La$_{2}$SnI$_{2}$ [P$\bar{3}$m1], two-dimensional (2D) nanosheet, 1 layer by rVV10 => E$_{form}$ -1.35 eV/atom
SrCaGe [P-62m], (10-10) surface, 20.8 Å film by MS0 (remark: doubtful: it includes the strain energy of another functional's geometry) => surface energy 0.68 J m⁻²
CaTi$_{2}$Ga$_{4}$ [I4/mmm] by HSE03 => volume 18.0 Å³/atom
Sr$_{5}$BiAs$_{2}$ [I4/mcm] by HISS => density of states within about 0.4 eV of the Fermi energy 0.270 states/eV per atom
LaInAl [P$\bar{6}$m2], neutral antisite Al on the La sublattice, 36-atom cell, from the pure elements by PET-OMAD-S (machine-learned potential) (remark: doubtful: the cell's symmetry or starting geometry may have kept it from a lower structure) => formation energy E$_{f}$ 1.36 eV
double perovskite La$_{2}$NiTiO$_{6}$, (010) surface, 11.1 Å film by DFT-PBEsol => total magnetic moment per atom 0.20 μB/atom
Mg$_{4}$AlSn [P4/mmm], neutral Sn monovacancy, 24-atom cell by DFT (r2SCAN) => density of states within about 0.4 eV of the Fermi energy 0.351 states/eV per atom
Ca$_{2}$Pt$_{3}$PdSi$_{4}$ [C222], neutral Pt monovacancy (5-fold site), 30-atom cell, from the pure elements by PET-OMat-S (machine-learned potential) => formation energy E$_{f}$ 2.97 eV
Al$_{3}$P$_{2}$As [P3m1], substitutional Ge impurity at the As site, 1 in 4 by revTPSS (remark: doubtful: the moment doesn't fit the electron count, so bands are partly filled on this k-mesh) => total spin moment m$_{s}$ of the cell 0.556 μ_B, maximum local spin moment 0.133 μ_B
La$_{3}$Ru$_{2}$ [R$\bar{3}$c], substitutional Zr impurity at the La site, 1 in 18 by DFT-PBEsol => density of states within about 0.4 eV of the Fermi energy 0.638 states/eV per atom
Y$_{5}$Ge$_{3}$O [P6$_{3}$/mcm], substitutional Sc impurity at the Y site (8-fold site), 1 in 20 by PET-OMAD-S (machine-learned potential) => ΔE$_{sub}$ -0.08 eV
Rh$_{4}$PtAl$_{5}$ [P4/mmm] by optPBE-vdW => density of states within about 0.4 eV of the Fermi energy 0.323 states/eV per atom
SrAu2SnSe4 [I222], (100) surface, 10.2 Å film by DFT-PBEsol => ⟨d$_{NN}$⟩ 2.609 angstrom, vertical distance between the film's topmost and bottommost nuclei 9.831 angstrom, minimum nearest-neighbour distance 2.478 angstrom
Ba$_{2}$IrO$_{6}$ [P6$_{3}$mc], neutral Ir monovacancy, 54-atom cell by DFT (r2SCAN) => density of states within about 0.4 eV of the Fermi energy 0.533 states/eV per atom
Mg$_{3}$PdZn [C2/m] by hybrid DFT (HSE06) (remark: doubtful: it includes the strain energy of another functional's geometry) => E$_{form}$ -0.39 eV/atom
Zr$_{5}$Pb$_{3}$P [P6$_{3}$/mcm], substitutional S impurity at the P site, 1 in 4 by DFT-PBEsol => density of states within about 0.4 eV of the Fermi energy 0.536 states/eV per atom
YAlSn$_{2}$ [P4/mmm], neutral H at an interstitial site, 32-atom cell, from the pure elements by TM (remark: doubtful: it includes the strain energy of another functional's geometry) => formation energy E$_{f}$ 0.66 eV
Ti4CoGe3 [I4/mcm], (101) surface, 11.0 Å film by DFT (r2SCAN) => ⟨d$_{NN}$⟩ 2.495 angstrom, vertical distance between the film's topmost and bottommost nuclei 9.752 angstrom, minimum nearest-neighbour distance 2.317 angstrom
AcSCl [F-43m], (110) surface, 12.3 Å film by hybrid DFT (HSE06) => calculated minimum vertical band gap 4.221 eV
Ba$_{2}$Sr$_{7}$ [P$\bar{3}$1m], neutral antisite Sr on the Ba sublattice, 27-atom cell by DFT (r2SCAN) => mean outward NN displacement Δr around the defect -0.024 angstrom, greatest distance moved by any host atom 0.026 angstrom
V2Al3 [C2/m], neutral V vacancy, 30-atom cell, V-rich by PET-OMat-S (machine-learned potential) => formation energy E$_{f}$ 2.01 eV
Al5Sb3Te3 [Pm], P substituting for Te (2-fold site), 1 in 9 by PBEsol+SOC => total spin moment m$_{s}$ of the cell 1.002 μ_B, maximum local spin moment 0.279 μ_B, largest single-atom μ$_{orb}$ (magnitude) 0.004 μ_B
SrScPd$_{2}$Al [I$\bar{4}$m2], substitutional Ga impurity at the Al site, 1 in 5 by DFT (r2SCAN) => density of states within about 0.4 eV of the Fermi energy 0.677 states/eV per atom
C15 TaCo2 [Fd-3m], Cr substituting for Ta, 1 in 8 by hybrid DFT (HSE06) (remark: doubtful: the run may have ended in a false, metastable or unconverged electronic or spin state) => ΔE$_{sub}$ -0.75 eV